First-principles data

With r2SCAN+SOC, we obtain for cubic Hf4Zr4Mo3WIr4 in P-43m a mean atomic volume of 18 Å3/atom.
Calculations on trigonal Al3NAs2 in P3m1 with r2SCAN yield a mean atomic volume of 18 Å3/atom.